We ran r²SCAN+rVV10 on Tl2MgSe2 (thallium magnesium selenide) [P-4m2, #115] and found that its maximum eigenvalue of the hole effective-mass tensor is 0.85 mₑ, its energy separation between the highest and second-highest valence bands at the VBM k-point is 0.70 eV, its minimum CB to CB+1 separation ΔE_min around the CBM is 0.86 eV, its minimum energy spacing between the highest and second-highest valence bands near the band edge is 0.53 eV, its energy separation between the CBM and the opposite-spin conduction band edge is 0.00 eV and its energy separation between the VBM and the opposite-spin valence band edge is 0.00 eV.

We ran DFT (r2SCAN) on YPd5Be2 intermetallic [I4/mmm, #139] and found that its minimum over directions of the r2SCAN phonon-limited resistivity ρ at 300 K is 13.84 micro-ohm cm, its ratio of the largest to the smallest principal resistivity calculated with r2SCAN is 1.18, its phonon-limited resistivity at 77 K from the Ziman formula (r2SCAN) is 2.09 micro-ohm cm, its phonon-limited temperature coefficient of resistivity α (300 K) is 0.39 % per K, its Drude mean free time of electrons at 300 K from the r2SCAN functional is 21.4 fs and its Drude plasma frequency calculated with r2SCAN is 3.86 eV.

We ran DFT (r2SCAN) on ordered Li2MgGa0.5Al0.5 [P-4m2, #115] and found that its cell volume per atom is 17.6 Å3/atom.

We ran DFT (r2SCAN) on TiSF [Pmmn, #59] and found that its energy width ΔE of the transparent range above the lowest plasmon resonance is 0.66 eV, its bandwidth of hyperbolic dispersion is 1.88 eV, its CIE 1976 a,b chroma is 25, its lightness L* is 61, its a* (+ red, − green) is 8 and its CIELAB b* is 24.

We ran DFT (r2SCAN) on CuAu-type MgIn and found that its intrinsic (phonon-limited) resistivity along the easy transport direction at 300 K is 5.06 micro-ohm cm, its resistivity anisotropy ρ_max/ρ_min is 1.23, its phonon-limited resistivity at 77 K from the Ziman formula (r2SCAN) is 1.09 micro-ohm cm, its r2SCAN phonon-limited TCR at 300 K is 0.35 % per K, its Drude mean free time of electrons at 300 K from the r2SCAN functional is 9.8 fs and its Drude plasma frequency calculated with r2SCAN is 9.63 eV.

When TiMo2C2 [P-3m1] is calculated with DFT (r2SCAN), the formation energy is -0.51 eV/atom.

When LiLa2Sn4 [Amm2] is calculated with phonons alone in r²SCAN, at 300 K, the mean free path of conduction electrons at 300 K with the r2SCAN meta-GGA is 8.4 nm.

We ran r²SCAN+rVV10 on La2ZnSb (lanthanum zinc antimonide) [Fm-3m, #225] and found that its magnetic moment per atom is 0.00 μB/atom.

When YNbN2 (yttrium niobium nitride) [P6_3/mmc, #194] is calculated with r²SCAN+rVV10, the cell volume per atom is 12.1 Å3/atom.

We ran anisotropic Eliashberg theory in PBEsol on LiCePd2P2 (lithium cerium palladium phosphide) [P-3m1, #164] and found that its anisotropic Eliashberg T_c is 1.2 K.

We ran DFT (r2SCAN) on Li3SrNiP2 [R3m] and found that its cell volume per atom is 16.3 Å3/atom.

We ran DFT (r2SCAN) on FeO [P4/nmm] and found that its volumetric mass density is 6.21 g/cm^3 and its density of states at the Fermi energy is 0.42 per eV per atom. When FeO (wüstite, NaCl type, Fm-3m) is measured, the density is 5.7 g/cm³ (iron-deficient Fe1-xO).